Simulation summary

[RPBE] TaMoC [P4/nmm], (110) surface, slab: large: adsorption energy of H by RPBE = -0.75 eV, adsorption energy of S by RPBE = -2.85 eV, adsorption energy of H less that of S by RPBE = 2.09 eV